Calculated properties

Compound  Space group  Theory  Cell volume per atom [A^3/atom]
Ta4Ni3PtSi4  P-43m  DFT (r2SCAN)  16